Q: What does r2SCAN give for a freestanding 0.48-nm-thick (110)-oriented thin film of orthorhombic zirconium disilicide [Cmcm, orthorhombic] (8 atomic planes, both surfaces truncated at the Si plane 0.37 Å above the next Si plane) (remark: partly reconstructed from the ideal cut)?
A: The relaxed interlayer spacing (layers 1 and 2 from the top) is 0.156 Å, the relaxed interlayer spacing (layers 2 and 3 from the top) is 2.174 Å and the relaxed interlayer spacing (layers 3 and 4 from the top, negative as they have swapped) is -0.837 Å.

Q: What does r2SCAN give for a freestanding 1.47-nm-thick (100)-oriented thin film of orthorhombic AlCu3 [Pmmn, orthorhombic] (7-layer slab, cell setting with a shorter than b)?
A: The relaxed interlayer spacing (layers 1 and 2 from the top) is 2.106 Å, the relaxed interlayer spacing (layers 2 and 3 from the top) is 2.089 Å and the relaxed interlayer spacing (layers 3 and 4 from the top) is 2.090 Å.

Task: estimate the r2SCAN result for a free-standing 1.24 nm thick (111) film of TiSi2 [Fddd] (with a the shortest axis and c the longest, 20 atomic layers, both faces Si-terminated and cut 0.28 Å above the next Si layer, with 4.4 Cl atoms/nm² adsorbed in an ordered layer on the top face).
Answer: relaxed interlayer spacing (layers 1 and 2 from the top) 0.411 Å, relaxed interlayer spacing (layers 2 and 3 from the top) 0.682 Å and relaxed interlayer spacing (layers 3 and 4 from the top) 0.375 Å

Q: What does r2SCAN give for a freestanding 1.07-nm-thick (111)-oriented thin film of cubic AlSc [Pm-3m, cubic] (11-layer slab, Al-terminated on both sides)?
A: The relaxed interlayer spacing (layers 1 and 2 from the top) is 0.784 Å, the relaxed interlayer spacing (layers 2 and 3 from the top) is 0.898 Å and the relaxed interlayer spacing (layers 3 and 4 from the top) is 1.109 Å.